Simulation summary

According to r2SCAN, TaV5C4 (C2/m) has a mean atomic volume of 10.8 Å³ per atom.
At the r2SCAN with HSE06 band edges level, a FePt gate electrode on SiO2 (remark: a learned potential made the glass; doubtful) shows a φ_Bp of 4.37 eV.
According to r2SCAN+rVV10, a P-3m1 TiSe2(0001)/Fm-3m ZrB12(111) stack has an interface separation energy of 0.898 J/m^2, a shortest interatomic distance across the interface of 2.05 Å and a contact potential of 0.0930 eV.
At the r2SCAN+rVV10 with HSE06 band edges level, P63mc BeO(11-20)/R-3m KErTe2(10-14) (remark: 4f levels left out) shows a VBO (BeO − KErTe2) of -4.17 eV and a CBO (BeO − KErTe2) of 3.77 eV.